Computed values

When interstitial H (H_i) diffusion in zinc telluride (ZnTe) (F-43m, #216) (path: the lowest for long-range travel, charge -1) is calculated with r²SCAN (remark: not checked against measurements), the migration barrier is 0.98 eV.
We ran PBEsol + dilute-defect thermodynamics on an Al vacancy defect (Vac_Al) in Ru-Al compound Ru2Al3 (I4/mmm, #139) (4e sublattice of Al) (remark: not checked against measurements) and found that its E_f,eff (low T, stoichiometric composition) is 2.25 eV.
We ran RPBE//r2SCAN+rVV10 on the etch step (*C)2SiH2 + H(g) → (*C)SiH3 + *C• (H• breaking the Si-C back bond, from the Si side; once the site has reacted with 1 H2) on 4H-SiC(0001), with one H on each top Si atom (0.98 nm² cell) (remark: r2SCAN+rVV10 missed its lab check on barriers; a lower path may exist; on the hexagonally stacked one of this polytype's two terraces; other bonds change too; semilocal DFT tends to lower or remove radicals' barriers) and found that its activation energy of the reverse reaction is 0.45 eV.
We ran r²SCAN on the mixed-type threading dislocation with Burgers vector a+c in zinc oxide (ZnO) (P6_3mc, #186) (b = (1/3)⟨11-23⟩, u = [0001], gliding on (1-100), lowest-energy core of those found, periodic array of dipoles, d_core–core = 17 Å) (remark: not checked against measurements) and found that its prelogarithmic energy factor is 0.862 eV/Å and its dislocation excess volume per unit length (average of two inequivalent cores) is -3.5 Å³/Å.
We ran r2SCAN-D4//ωB97X-D3(BJ) on the gas-phase dissociative ionization e⁻ + PS → P⁺ + S + 2 e⁻ (remark: not checked against measurements) and found that its thermodynamic threshold (T = 0 K) is 15.17 eV.
When the step in which adsorbed CH2CHCH2 and adsorbed O react to give adsorbed CH2CHCH and adsorbed OH on Rh(211) is calculated with harmonic transition-state theory on rev-vdW-DF2 (remark: this method missed its lab check on barriers), the log10 of the forward rate constant in s⁻¹ at 200 °C, per site at unit coverages is -3.1, the log10 of the forward rate constant in s⁻¹ at 300 °C, per site at unit coverages is -0.5, the log10 of the forward rate constant in s⁻¹ at 400 °C, per site at unit coverages is 1.4 and the log10 of the reverse reaction rate per site in s⁻¹ at unit coverages and 300 °C is 1.1.
When the band of the rock of SiH3 bonded to N (the lower in wavenumber of 2 such; one mode per cell) at the reacting site after the step N-H* + SiH3(NiPr2) → N-SiH3* + HNiPr2 on β-Si3N4(0001) with 6.0 NH2 and 6.0 NH per nm² (1.5 nm² cell) is calculated with rev-vdW-DF2 (remark: not checked against measurements; the product may have lower forms), the infrared intensity I⊥ (per cell, field perpendicular to the surface plane) is 0.5 km/mol.
When interstitial H near the Si4O5N2/Si(001) interface (0.5 Å on the Si side of interface 2, coordinated by 1 N at charge +1 and by 1 Si at charge -1) is calculated with TASK (remark: one site in one model; a metastable level in HSE06; the same calculation in HSE06 missed its lab check), the defect level (0/-1) above EV of silicon is 0.60 eV.